Computed values

r²SCAN run on amorphous Ga-Zn oxide (Ga:Zn = 5:1), H atom (neighbours Zn at 1.83 Å (which has 4 O); nearest O at 2.27 and 2.40 Å) with the most spin in its sphere at interstitial H (charge 0; as H on metal; nearest metals Zn at 1.8 Å, Zn at 2.3 Å, Ga at 2.5 Å, Ga at 2.9 Å and Ga at 3.1 Å) (remark: a learned potential made the glass; this form is never the stable one in HSE06) finished: ¹H isotropic hyperfine coupling constant = 1167 MHz, ¹H HFCC (smallest-magnitude principal component) = 1164 MHz, intermediate-magnitude principal value of the ¹H hyperfine tensor = 1168 MHz, principal value of A(¹H) with the largest magnitude = 1170 MHz
LAK on r2SCAN geometries run on amorphous indium-gallium oxide (1:2 In:Ga), H atom (neighbours Ga at 2.04 Å (which has 4 O); nearest O at 2.29 and 2.36 Å) with the most spin in its sphere at interstitial H (charge 0; as H on metal; nearest metals Ga at 2.0 Å, Ga at 2.7 Å, Ga at 2.8 Å, Ga at 3.0 Å and Ga at 3.1 Å) (remark: a learned potential made the glass; this form is never the stable one in HSE06) finished: ¹H isotropic hyperfine coupling constant = 1273 MHz, ¹H HFCC (smallest-magnitude principal component) = 1266 MHz, intermediate-magnitude principal value of the ¹H hyperfine tensor = 1269 MHz, principal value of A(¹H) with the largest magnitude = 1283 MHz
LAK on r2SCAN geometries run on amorphous In-Ga-Zn oxide (In:Ga:Zn = 1:4:1), H atom (neighbours Zn at 1.74 Å (which has 4 O), Zn at 1.76 Å (4 O); nearest O at 2.28 and 2.42 Å) with the most spin in its sphere at interstitial H (charge 0; as H on metal; nearest metals Zn at 1.7 Å, Zn at 1.8 Å, Ga at 2.9 Å, Ga at 3.0 Å and In at 3.1 Å) (remark: a learned potential made the glass; the structure isn't a minimum in HSE06; this form is never the stable one in HSE06) finished: ¹H isotropic hyperfine coupling constant = 757 MHz, ¹H HFCC (smallest-magnitude principal component) = 755 MHz, intermediate-magnitude principal value of the ¹H hyperfine tensor = 757 MHz, principal value of A(¹H) with the largest magnitude = 758 MHz
r²SCAN run on amorphous InGaZnO4 generated with a cooling rate of 3 K/ps, H atom (neighbours Zn at 1.81 Å (which has 4 O), Zn at 1.88 Å (4 O); nearest O at 2.45 and 2.47 Å) with the most spin in its sphere at interstitial H (charge 0; as H on metal; nearest metals Zn at 1.8 Å, Zn at 1.9 Å, In at 2.5 Å, Ga at 2.8 Å and Zn at 3.4 Å) (remark: a learned potential made the glass; the structure isn't a minimum in HSE06; this form is never the stable one in HSE06) finished: ¹H isotropic hyperfine coupling constant = 831 MHz, ¹H HFCC (smallest-magnitude principal component) = 829 MHz, intermediate-magnitude principal value of the ¹H hyperfine tensor = 831 MHz, principal value of A(¹H) with the largest magnitude = 833 MHz
LAK on r2SCAN geometries run on amorphous oxide with a metal composition of In:Ga:Zn = 3:2:1, H atom (neighbours Zn at 1.77 Å (which has 5 O), In at 2.19 Å (4 O); nearest O at 2.54 and 2.70 Å) at an O vacancy holding one H (charge 0; as H on metal; the missing O was bonded to 1 In, 2 Ga and 1 Zn; nearest metals In at 1.8 Å, Ga at 2.0 Å, Zn at 2.2 Å, Ga at 2.5 Å and Ga at 3.5 Å) (remark: not checked against measurements; a learned potential made the glass; it may ionize in a larger cell; this form is never the stable one in HSE06) finished: ¹H isotropic hyperfine coupling constant = 281 MHz, ¹H HFCC (smallest-magnitude principal component) = 277 MHz, intermediate-magnitude principal value of the ¹H hyperfine tensor = 277 MHz, principal value of A(¹H) with the largest magnitude = 288 MHz
r²SCAN run on amorphous indium-gallium oxide (1:1 In:Ga), H atom (neighbours Ga at 1.64 Å (which has 4 O), In at 2.14 Å (5 O); nearest O at 2.49 and 2.56 Å) at an O vacancy holding one H (charge 0; as H on metal; the missing O was bonded to 1 In and 2 Ga; nearest metals In at 1.6 Å, Ga at 2.0 Å, Ga at 2.7 Å, Ga at 3.5 Å and In at 3.7 Å) (remark: not checked against measurements; a learned potential made the glass; this form is never the stable one in HSE06) finished: ¹H isotropic hyperfine coupling constant = 15.2 MHz, ¹H HFCC (smallest-magnitude principal component) = 13.2 MHz, intermediate-magnitude principal value of the ¹H hyperfine tensor = 14.0 MHz, principal value of A(¹H) with the largest magnitude = 18.4 MHz
HSE06 on r2SCAN geometries run on amorphous oxide with a metal composition of In:Ga:Zn = 5:1:6, H atom (neighbours Zn at 1.78 Å (which has 4 O), Zn at 1.91 Å (4 O), In at 2.09 Å (5 O), Zn at 2.15 Å (5 O); nearest O at 2.14 and 2.27 Å) with the most spin in its sphere at interstitial H (charge 0; as H on metal; nearest metals Zn at 1.8 Å, Zn at 1.9 Å, In at 2.1 Å, Zn at 2.1 Å and In at 3.2 Å) (remark: a learned potential made the glass; the structure isn't a minimum in HSE06; this form is never the stable one in HSE06) finished: ¹H isotropic hyperfine coupling constant = 778 MHz, ¹H HFCC (smallest-magnitude principal component) = 774 MHz, intermediate-magnitude principal value of the ¹H hyperfine tensor = 779 MHz, principal value of A(¹H) with the largest magnitude = 782 MHz
HSE06 on r2SCAN geometries run on amorphous gallium-zinc oxide (2:1 Ga:Zn), H atom (neighbours Ga at 1.60 Å (which has 3 O), Ga at 2.00 Å (3 O); nearest O at 2.62 and 2.83 Å) at an O vacancy holding one H (charge 0; as H on metal; the missing O was bonded to 3 Ga; nearest metals Ga at 1.6 Å, Ga at 2.1 Å, Ga at 2.1 Å, Zn at 3.4 Å and Ga at 3.5 Å) (remark: not checked against measurements; a learned potential made the glass; this form is never the stable one in HSE06) finished: ¹H isotropic hyperfine coupling constant = 67.9 MHz, ¹H HFCC (smallest-magnitude principal component) = 56.9 MHz, intermediate-magnitude principal value of the ¹H hyperfine tensor = 58.9 MHz, principal value of A(¹H) with the largest magnitude = 88.0 MHz
LAK on r2SCAN geometries run on amorphous oxide with a metal composition of In:Ga:Zn = 1:3:6, H atom (neighbours Ga at 1.69 Å (which has 3 O), Zn at 1.73 Å (2 O); nearest O at 2.72 and 2.74 Å) at an O vacancy holding one H (charge 0; as H on metal; the missing O was bonded to 1 Ga and 3 Zn; nearest metals Zn at 1.8 Å, Ga at 1.9 Å, Zn at 2.2 Å, Zn at 2.7 Å and Zn at 3.5 Å) (remark: not checked against measurements; a learned potential made the glass; it may ionize in a larger cell; this form is never the stable one in HSE06) finished: ¹H isotropic hyperfine coupling constant = 53.8 MHz, ¹H HFCC (smallest-magnitude principal component) = 46.4 MHz, intermediate-magnitude principal value of the ¹H hyperfine tensor = 47.1 MHz, principal value of A(¹H) with the largest magnitude = 67.7 MHz
HSE06 on r2SCAN geometries run on amorphous gallium-zinc oxide (1:1 Ga:Zn), H atom (neighbours Zn at 2.05 Å (which has 3 O); nearest O at 2.64 and 2.89 Å; H at 0.764 Å) at an O vacancy holding two H (charge +1; as H2; the missing O was bonded to 2 Ga and 2 Zn; nearest metals Ga at 1.9 Å, Zn at 2.4 Å, Zn at 3.0 Å, Zn at 3.0 Å and Ga at 3.1 Å) (remark: not checked against measurements; a learned potential made the glass; this form is never the stable one in HSE06) finished: ¹H isotropic hyperfine coupling constant = -11.9 MHz, ¹H HFCC (smallest-magnitude principal component) = 2.8 MHz, intermediate-magnitude principal value of the ¹H hyperfine tensor = -18.9 MHz, principal value of A(¹H) with the largest magnitude = -19.5 MHz
HSE06 on r2SCAN geometries run on amorphous In-Ga-Zn oxide (In:Ga:Zn = 1:3:2), H atom (neighbours Ga at 1.64 Å (which has 3 O), Ga at 1.97 Å (3 O); nearest O at 2.78 and 2.81 Å) at an O vacancy holding one H (charge 0; as H on metal; the missing O was bonded to 3 Ga; nearest metals Ga at 1.8 Å, Ga at 1.8 Å, Ga at 2.0 Å, Ga at 3.5 Å and Zn at 3.5 Å) (remark: not checked against measurements; a learned potential made the glass; it may ionize in a larger cell; this form is never the stable one in HSE06) finished: ¹H isotropic hyperfine coupling constant = 78 MHz, ¹H HFCC (smallest-magnitude principal component) = 64.0 MHz, intermediate-magnitude principal value of the ¹H hyperfine tensor = 65.0 MHz, principal value of A(¹H) with the largest magnitude = 105 MHz
r²SCAN run on amorphous gallium-zinc oxide (1:2 Ga:Zn), H that isn't a hydroxyl's at an O vacancy holding one H (charge 0; with one electron trapped on metals) (remark: not checked against measurements; a learned potential made the glass; such forms are almost never the stable ones; some sites may ionize in a larger cell) finished: average isotropic ¹H hyperfine coupling constant over 10 sites = 20 MHz, lowest of 10 site values of the isotropic ¹H hyperfine parameter = 0.0 MHz, maximum isotropic ¹H hyperfine coupling constant over 10 sites = 57 MHz, 1σ width of the distribution of ¹H isotropic hyperfine couplings over 10 sites = 21 MHz, isotropic ¹H hyperfine coupling (mean over the 3 sites where it's bonded to 1 Ga and 1 Zn) = 19 MHz, isotropic ¹H hyperfine coupling (mean over the 3 sites where it's bonded to 2 Zn) = 14 MHz
LAK on r2SCAN geometries run on amorphous oxide with a metal composition of In:Ga:Zn = 2:3:1, H atom (neighbours Zn at 1.76 Å (which has 5 O); nearest O at 2.26 and 2.46 Å) with the most spin in its sphere at interstitial H (charge 0; as H on metal; nearest metals Zn at 1.8 Å, Ga at 2.6 Å, Ga at 2.7 Å, Ga at 2.9 Å and Zn at 3.1 Å) (remark: a learned potential made the glass; this form is never the stable one in HSE06) finished: ¹H isotropic hyperfine coupling constant = 1035 MHz, ¹H HFCC (smallest-magnitude principal component) = 1031 MHz, intermediate-magnitude principal value of the ¹H hyperfine tensor = 1035 MHz, principal value of A(¹H) with the largest magnitude = 1039 MHz
HSE06 on r2SCAN geometries run on amorphous gallium-zinc oxide (1:5 Ga:Zn), H atom (neighbours Zn at 1.71 Å (which has 4 O), Zn at 1.75 Å (3 O); nearest O at 2.42 and 2.52 Å) at interstitial H (charge 0; as H on metal; nearest metals Zn at 1.7 Å, Zn at 1.7 Å, Zn at 2.4 Å, Ga at 3.0 Å and Ga at 3.3 Å) (remark: a learned potential made the glass; this form is never the stable one in HSE06) finished: ¹H isotropic hyperfine coupling constant = 690 MHz, ¹H HFCC (smallest-magnitude principal component) = 687 MHz, intermediate-magnitude principal value of the ¹H hyperfine tensor = 689 MHz, principal value of A(¹H) with the largest magnitude = 693 MHz
LAK on r2SCAN geometries run on amorphous indium-zinc oxide (2:1 In:Zn), H atom (neighbours In at 1.81 Å (which has 4 O), In at 2.02 Å (3 O); nearest O at 2.45 and 2.69 Å) at an O vacancy holding one H (charge 0; as H on metal; the missing O was bonded to 3 In; nearest metals In at 1.7 Å, Zn at 2.4 Å, In at 2.5 Å, Zn at 2.5 Å and Zn at 3.2 Å) (remark: not checked against measurements; a learned potential made the glass; the structure isn't a minimum in HSE06; it may ionize in a larger cell; this form is never the stable one in HSE06) finished: ¹H isotropic hyperfine coupling constant = 174 MHz, ¹H HFCC (smallest-magnitude principal component) = 173 MHz, intermediate-magnitude principal value of the ¹H hyperfine tensor = 174 MHz, principal value of A(¹H) with the largest magnitude = 177 MHz
HSE06 on r2SCAN geometries run on amorphous In-Ga-Zn oxide (In:Ga:Zn = 2:2:1), H atom (neighbours Zn at 1.66 Å (which has 4 O), Ga at 1.92 Å (4 O); nearest O at 2.10 and 2.51 Å) with the most spin in its sphere at interstitial H (charge 0; as H on metal; nearest metals Zn at 1.7 Å, Ga at 1.9 Å, In at 2.9 Å, Ga at 3.1 Å and In at 3.1 Å) (remark: a learned potential made the glass; the structure isn't a minimum in HSE06; this form is never the stable one in HSE06) finished: ¹H isotropic hyperfine coupling constant = 758 MHz, ¹H HFCC (smallest-magnitude principal component) = 754 MHz, intermediate-magnitude principal value of the ¹H hyperfine tensor = 757 MHz, principal value of A(¹H) with the largest magnitude = 763 MHz
LAK on r2SCAN geometries run on amorphous In-Ga-Zn oxide (In:Ga:Zn = 3:1:2), H atom (neighbours Zn at 1.73 Å (which has 4 O); nearest O at 2.24 and 2.44 Å) with the most spin in its sphere at interstitial H (charge 0; as H on metal; nearest metals Zn at 1.7 Å, In at 2.6 Å, In at 2.7 Å, Zn at 3.0 Å and Ga at 3.0 Å) (remark: a learned potential made the glass; the structure isn't a minimum in HSE06; this form is never the stable one in HSE06) finished: ¹H isotropic hyperfine coupling constant = 1007 MHz, ¹H HFCC (smallest-magnitude principal component) = 1005 MHz, intermediate-magnitude principal value of the ¹H hyperfine tensor = 1008 MHz, principal value of A(¹H) with the largest magnitude = 1009 MHz
r²SCAN run on amorphous indium-zinc oxide (1:5 In:Zn), H atom (neighbours Zn at 1.84 Å (which has 4 O), In at 2.00 Å (4 O); nearest O at 2.60 and 2.72 Å) at an O vacancy holding one H (charge 0; as H on metal; the missing O was bonded to 2 In and 1 Zn; nearest metals In at 2.3 Å, Zn at 2.5 Å, Zn at 2.6 Å, In at 2.7 Å and In at 2.8 Å) (remark: not checked against measurements; a learned potential made the glass; the structure isn't a minimum in HSE06; this form is never the stable one in HSE06) finished: ¹H isotropic hyperfine coupling constant = 70.7 MHz, ¹H HFCC (smallest-magnitude principal component) = 67.9 MHz, intermediate-magnitude principal value of the ¹H hyperfine tensor = 68.9 MHz, principal value of A(¹H) with the largest magnitude = 75.4 MHz
LAK on r2SCAN geometries run on amorphous indium-zinc oxide (1:1 In:Zn), H atom (neighbours Zn at 1.70 Å (which has 5 O), In at 2.07 Å (4 O), In at 2.43 Å (5 O); nearest O at 2.40 and 2.41 Å) with the most spin in its sphere at interstitial H (charge 0; as H on metal; nearest metals Zn at 1.7 Å, In at 2.1 Å, In at 2.4 Å, In at 3.0 Å and In at 3.3 Å) (remark: a learned potential made the glass; the structure isn't a minimum in HSE06; this form is never the stable one in HSE06) finished: ¹H isotropic hyperfine coupling constant = 587 MHz, ¹H HFCC (smallest-magnitude principal component) = 584 MHz, intermediate-magnitude principal value of the ¹H hyperfine tensor = 588 MHz, principal value of A(¹H) with the largest magnitude = 590 MHz
r²SCAN run on amorphous oxide with a metal composition of In:Ga:Zn = 2:1:1, H that isn't a hydroxyl's at interstitial H (charge 0; with a neutral H atom or a hole on O) (remark: a learned potential made the glass; such forms are almost never the stable ones; some sites ionize in HSE06) finished: average isotropic ¹H hyperfine coupling constant over 5 sites = 789 MHz, lowest of 5 site values of the isotropic ¹H hyperfine parameter = 561 MHz, maximum isotropic ¹H hyperfine coupling constant over 5 sites = 1127 MHz, 1σ width of the distribution of ¹H isotropic hyperfine couplings over 5 sites = 215 MHz
HSE06 on r2SCAN geometries run on amorphous In-Ga oxide (In:Ga = 1:5), H atom (neighbours Ga at 1.58 Å (which has 2 O); nearest O at 2.60 and 2.69 Å) at an O vacancy holding one H (charge 0; as H on metal; the missing O was bonded to 3 Ga; nearest metals Ga at 1.8 Å, Ga at 2.1 Å, Ga at 2.3 Å, Ga at 3.2 Å and Ga at 3.3 Å) (remark: not checked against measurements; a learned potential made the glass; it may ionize in a larger cell; this form is never the stable one in HSE06) finished: ¹H isotropic hyperfine coupling constant = 75.9 MHz, ¹H HFCC (smallest-magnitude principal component) = 73.3 MHz, intermediate-magnitude principal value of the ¹H hyperfine tensor = 74.4 MHz, principal value of A(¹H) with the largest magnitude = 80.0 MHz
HSE06 on r2SCAN geometries run on amorphous oxide with a metal composition of In:Ga:Zn = 4:1:1, H atom (neighbours Zn at 1.67 Å (which has 3 O), In at 2.14 Å (5 O); nearest O at 2.39 and 2.71 Å) at an O vacancy holding one H (charge 0; as H on metal; the missing O was bonded to 3 In and 1 Zn; nearest metals In at 1.9 Å, Ga at 1.9 Å, In at 2.5 Å, In at 3.0 Å and Zn at 3.0 Å) (remark: not checked against measurements; a learned potential made the glass; the structure isn't a minimum in HSE06; it may ionize in a larger cell; this form is never the stable one in HSE06) finished: ¹H isotropic hyperfine coupling constant = 85 MHz, ¹H HFCC (smallest-magnitude principal component) = 81.0 MHz, intermediate-magnitude principal value of the ¹H hyperfine tensor = 82.0 MHz, principal value of A(¹H) with the largest magnitude = 90.0 MHz
LAK on r2SCAN geometries run on amorphous indium-zinc oxide (1:3 In:Zn), H that isn't a hydroxyl's at an O vacancy holding two H (charge +1; with a neutral H atom or a hole on O) (remark: a learned potential made the glass; such forms are almost never the stable ones; some sites aren't minima in HSE06; some sites ionize in HSE06) finished: average isotropic ¹H hyperfine coupling constant over 8 sites = 292 MHz, lowest of 8 site values of the isotropic ¹H hyperfine parameter = 7 MHz, maximum isotropic ¹H hyperfine coupling constant over 8 sites = 649 MHz, 1σ width of the distribution of ¹H isotropic hyperfine couplings over 8 sites = 232 MHz
HSE06 on r2SCAN geometries run on amorphous In-Ga-Zn oxide (In:Ga:Zn = 4:2:3), H atom (neighbours In at 2.01 Å (which has 5 O), In at 2.18 Å (5 O); nearest O at 1.86 and 2.15 Å) with the most spin in its sphere at interstitial H (charge 0; as H on metal; nearest metals In at 2.0 Å, In at 2.2 Å, Ga at 2.3 Å, In at 2.5 Å and In at 3.3 Å) (remark: a learned potential made the glass; this form is never the stable one in HSE06) finished: ¹H isotropic hyperfine coupling constant = 954 MHz, ¹H HFCC (smallest-magnitude principal component) = 950 MHz, intermediate-magnitude principal value of the ¹H hyperfine tensor = 952 MHz, principal value of A(¹H) with the largest magnitude = 960 MHz